CaNiSe2O6 (P2_1/m, #11) by r2SCAN+U -> E_form -1.6 eV per atom
ZnCuPS4 (I-4, #82) by r²SCAN -> E_form -0.5 eV per atom
NaAgC2O6 (I4/mmm, #139) by HSE06 -> calculated minimum direct band gap 2.14 eV
Cu3Ra2O4Br2 (I4/mmm, #139) by r²SCAN -> ρ 5.91 g/cm³, decomposition energy ΔEd (compound minus competing phases) 2 meV atom⁻¹, cohesive energy of the solid 4.20 eV per atom, D(EF) 0.15 per eV per atom